First-principles data

* HfSe₂ (P3̄m1, trigonal), Sc_Hf center, under -1.5% of biaxial strain in the (0001) plane, 1 in 9: SevenNet-0 (machine-learned potential) (remark: doubtful: it includes the strain energy of another functional's geometry) substitutional energy -0.17 eV